Within PBEsol, Pd3PtCu2Al2 intermetallic in Fmm2 is found to have a longitudinal speed of sound in a polycrystal of 5.121 km/s, a transverse speed of sound in a polycrystal of 2.522 km/s and an elastic Debye temperature of 354.5 K.
ZnCdSn2O6 (zinc cadmium tin oxide) in R3 was studied in PBEsol, where its longitudinal speed of sound in a polycrystal equals 6.175 km/s, its transverse speed of sound in a polycrystal equals 3.207 km/s and its elastic Debye temperature equals 468.3 K.
CGe2Si5Sn2 in Cm was studied in MACE-MPA-0 (machine-learned potential), where its longitudinal speed of sound in a polycrystal equals 5.114 km/s, its transverse speed of sound in a polycrystal equals 2.728 km/s and its elastic Debye temperature equals 327.7 K.
Within PBEsol, CaTi2In2Ga2 intermetallic in Imm2 is found to have a longitudinal speed of sound in a polycrystal of 4.847 km/s, a transverse speed of sound in a polycrystal of 2.768 km/s and an elastic Debye temperature of 340.6 K.
Al3As4Ga2Sb in Imm2 was studied in PBEsol, where its longitudinal speed of sound in a polycrystal equals 5.129 km/s, its transverse speed of sound in a polycrystal equals 2.917 km/s and its elastic Debye temperature equals 335.0 K.
Within PBEsol, Fe3Pt4Ni2 intermetallic in C2/m is found to have a longitudinal speed of sound in a polycrystal of 4.909 km/s, a transverse speed of sound in a polycrystal of 2.537 km/s and an elastic Debye temperature of 359.9 K.
Hf6Zr2N (hafnium zirconium nitride) in Fm-3m was studied in MACE-MPA-0 (machine-learned potential), where its longitudinal speed of sound in a polycrystal equals 3.673 km/s, its transverse speed of sound in a polycrystal equals 1.681 km/s and its elastic Debye temperature equals 206.8 K.
Within PBEsol, MnPtCu2 intermetallic in I4/mmm is found to have a longitudinal speed of sound in a polycrystal of 4.742 km/s, a transverse speed of sound in a polycrystal of 2.385 km/s and an elastic Debye temperature of 340.4 K.
Within HSE06, BaSrPt2Sn6 intermetallic in Amm2 is found to have a longitudinal speed of sound in a polycrystal of 3.564 km/s, a transverse speed of sound in a polycrystal of 1.802 km/s and an elastic Debye temperature of 201.7 K.
Within PBEsol, Y2ScAg3S6 (yttrium scandium silver sulfide) in P31m is found to have a longitudinal speed of sound in a polycrystal of 4.605 km/s, a transverse speed of sound in a polycrystal of 2.040 km/s and an elastic Debye temperature of 246.3 K.
Within PET-MAD-S 1.6 (machine-learned potential), CGeY3 in Pm-3m is found to have a longitudinal speed of sound in a polycrystal of 5.584 km/s, a transverse speed of sound in a polycrystal of 3.348 km/s and an elastic Debye temperature of 392.4 K.
Within PBEsol, ThIrBi intermetallic in F-43m is found to have a longitudinal speed of sound in a polycrystal of 3.687 km/s, a transverse speed of sound in a polycrystal of 1.851 km/s and an elastic Debye temperature of 209.0 K.
Pt12GaPbAl2 intermetallic in I4/mmm was studied in PBEsol, where its longitudinal speed of sound in a polycrystal equals 4.366 km/s, its transverse speed of sound in a polycrystal equals 2.132 km/s and its elastic Debye temperature equals 288.0 K.
LiTaCoAl intermetallic in F-43m was studied in r2SCAN, where its longitudinal speed of sound in a polycrystal equals 5.973 km/s, its transverse speed of sound in a polycrystal equals 3.573 km/s and its elastic Debye temperature equals 502.7 K.
Within HISS, GeNiTi half-Heusler is found to have a longitudinal speed of sound in a polycrystal of 6.712 km/s, a transverse speed of sound in a polycrystal of 3.823 km/s and an elastic Debye temperature of 519.3 K.
Mn2Co3Si (manganese cobalt silicide) in Cmmm was studied in r2SCAN, where its longitudinal speed of sound in a polycrystal equals 6.922 km/s, its transverse speed of sound in a polycrystal equals 3.975 km/s and its elastic Debye temperature equals 588.4 K.
Al2As3Ga6P4Sb in Cm was studied in PET-OMat-S (machine-learned potential), where its longitudinal speed of sound in a polycrystal equals 5.279 km/s, its transverse speed of sound in a polycrystal equals 3.087 km/s and its elastic Debye temperature equals 358.7 K.
GeO12Si3Zn4 in R3 was studied in PBEsol, where its longitudinal speed of sound in a polycrystal equals 8.457 km/s, its transverse speed of sound in a polycrystal equals 4.790 km/s and its elastic Debye temperature equals 771.3 K.
Within GFN1-xTB (tight binding), MgCuAgI4 (magnesium copper silver iodide) in I-4 is found to have a longitudinal speed of sound in a polycrystal of 2.317 km/s, a transverse speed of sound in a polycrystal of 1.304 km/s and an elastic Debye temperature of 132.3 K.
Ti2Ni12AlGa intermetallic in I4/mmm was studied in PBEsol, where its longitudinal speed of sound in a polycrystal equals 6.380 km/s, its transverse speed of sound in a polycrystal equals 3.406 km/s and its elastic Debye temperature equals 508.1 K.
MgZnPt6 intermetallic in Fm-3m was studied in PBEsol, where its longitudinal speed of sound in a polycrystal equals 4.426 km/s, its transverse speed of sound in a polycrystal equals 2.238 km/s and its elastic Debye temperature equals 304.7 K.
Ba4Mo2OS7 in C2/m was studied in PBEsol, where its longitudinal speed of sound in a polycrystal equals 4.880 km/s, its transverse speed of sound in a polycrystal equals 2.629 km/s and its elastic Debye temperature equals 308.0 K.
double perovskite cesium sodium yttrium chloride was studied in LDA, where its longitudinal speed of sound in a polycrystal equals 3.703 km/s, its transverse speed of sound in a polycrystal equals 2.044 km/s and its elastic Debye temperature equals 223.2 K.
Fe4Pt3Pd2 in C2/m was studied in PBEsol, where its longitudinal speed of sound in a polycrystal equals 4.927 km/s, its transverse speed of sound in a polycrystal equals 2.528 km/s and its elastic Debye temperature equals 353.4 K.
Within MACE-MPA-0 (machine-learned potential), HfMnIrRh in F-43m is found to have a longitudinal speed of sound in a polycrystal of 4.438 km/s, a transverse speed of sound in a polycrystal of 1.890 km/s and an elastic Debye temperature of 253.3 K.
Within PBEsol, AlBInP3 in Imm2 is found to have a longitudinal speed of sound in a polycrystal of 6.612 km/s, a transverse speed of sound in a polycrystal of 3.651 km/s and an elastic Debye temperature of 457.1 K.
Within PBEsol, V5Mn6Ge (vanadium manganese germanide) in Cmmm is found to have a longitudinal speed of sound in a polycrystal of 7.256 km/s, a transverse speed of sound in a polycrystal of 3.935 km/s and an elastic Debye temperature of 579.9 K.
Sc6Al2O in Fm-3m was studied in SevenNet-0 (machine-learned potential), where its longitudinal speed of sound in a polycrystal equals 6.658 km/s, its transverse speed of sound in a polycrystal equals 3.304 km/s and its elastic Debye temperature equals 416.6 K.
Within PET-MAD-S 1.6 (machine-learned potential), Fr2ScInCl6 (francium scandium indium chloride) in Fm-3m is found to have a longitudinal speed of sound in a polycrystal of 2.766 km/s, a transverse speed of sound in a polycrystal of 1.388 km/s and an elastic Debye temperature of 144.4 K.
AsAu3CsRb2Sb in R3m was studied in PBEsol, where its longitudinal speed of sound in a polycrystal equals 2.109 km/s, its transverse speed of sound in a polycrystal equals 1.108 km/s and its elastic Debye temperature equals 116.8 K.
ZrTi2MoZn2 intermetallic in Cmmm was studied in HSE06, where its longitudinal speed of sound in a polycrystal equals 5.269 km/s, its transverse speed of sound in a polycrystal equals 2.721 km/s and its elastic Debye temperature equals 355.0 K.
Br2I2LiMnNa in C2 was studied in PBEsol, where its longitudinal speed of sound in a polycrystal equals 1.951 km/s, its transverse speed of sound in a polycrystal equals 1.090 km/s and its elastic Debye temperature equals 113.5 K.